First-principles data

Q: What does GGA-PBEsol give for niobium rhodium silicide (NbRhSi) (#216)?
A: The second-order elastic constant C44 is 99.87 GPa, the Voigt-Reuss-Hill Poisson ratio ν_VRH is 0.321, the longitudinal acoustic velocity (polycrystalline average) is 6.450 km s⁻¹, the v_t (polycrystal) is 3.309 km s⁻¹ and the Debye temperature from elastic constants is 432.1 K.

Q: What does PET-OMat-S (machine-learned potential) give for cadmium lead phosphide (CdPbP2) (#122)?
A: The second-order elastic constant C44 is 29.67 GPa, the Voigt-Reuss-Hill Poisson ratio ν_VRH is 0.308, the longitudinal acoustic velocity (polycrystalline average) is 3.659 km s⁻¹, the v_t (polycrystal) is 1.928 km s⁻¹ and the Debye temperature from elastic constants is 211.7 K.

Task: estimate the SevenNet-0+D3(BJ) (machine-learned potential) result for Ga4InP3As2 (#160).
Answer: second-order elastic constant C44 21.98 GPa, Voigt-Reuss-Hill Poisson ratio ν_VRH 0.338, Vickers hardness H_V from an empirical formula 3.857 GPa, longitudinal acoustic velocity (polycrystalline average) 4.671 km s⁻¹, v_t (polycrystal) 2.312 km s⁻¹ and Debye temperature from elastic constants 275.3 K

Q: What does MACE-MPA-0 (machine-learned potential) give for intermetallic Ti2PtAuIn2 (#187)?
A: The second-order elastic constant C44 is 20.89 GPa, the Voigt-Reuss-Hill Poisson ratio ν_VRH is 0.388, the longitudinal acoustic velocity (polycrystalline average) is 3.654 km s⁻¹, the v_t (polycrystal) is 1.564 km s⁻¹ and the Debye temperature from elastic constants is 200.4 K.